Simulation summary

PET-OMat-S (machine-learned potential) predicts that Ga3Al3N5As in Cm (+1% biaxial strain in the (010) plane) has a volume per atom of 12.9 A^3/atom. PBEsol predicts that In₅N₂P₂As in #119 (-2% biaxial strain in the (001) plane) has a lattice strain perpendicular to the (001) planes of 2.623 %. r2SCAN+rVV10 gives a freestanding sheet of In₆TeS₅ (+0.75% uniaxial strain along a shortest lattice vector) (remark: doubtful) an electron affinity of 4.24 eV. PBE gives CaPbSe₂ in #166 a hole conductivity effective mass (directional harmonic mean) of 0.295 m0. r²SCAN predicts that CeB₃C₃ in #160 (+3% biaxial strain in the (0001) plane, other dimensions held) (remark: doubtful) has an electronic DOS in a window of about ±0.2 eV centered on the Fermi energy of 0.235 states/eV per atom, a spin polarisation in the vicinity of the Fermi level of 29.31 % and a max. atomic spin moment m_s of 0.724 μB. MACE-MPA-0 (machine-learned potential) gives CoRh4Al5 in P4/m (at 10 GPa) a volume per atom of 12.6 A^3/atom. r²SCAN gives PbCdS₂ in #156 a volume per atom of 30.0 A^3/atom. rev-vdW-DF2 gives Hf2SSe2Te in P3m1 a formation energy of -1.12 eV per atom. r2SCAN+rVV10 predicts that h-BN (at 1.5 GPa) has an electron band mass of 0.49 m0. SCAN gives Cd₂PCl in #160 a theoretical energy band gap of 0.00 eV. PBEsol predicts that a freestanding sheet of ZrTiSnSe₆ (+2.4% biaxial strain in its plane) has a theoretical minimum vertical band gap of 0.652 eV. r²SCAN gives ordered Ga₀.₅Al₀.₅Bi in #156 (remark: doubtful) an electronic DOS in a window of about ±0.2 eV centered on the Fermi energy of 0.016 states/eV per atom.